Simulation summary

LiNbO3 in C2/m, No. 12, +0.5% uniaxial strain along [010] by PBEsol → largest Li–ligand distance in the first coordination shell 2.066 Å, mean transverse normal strain -0.038 %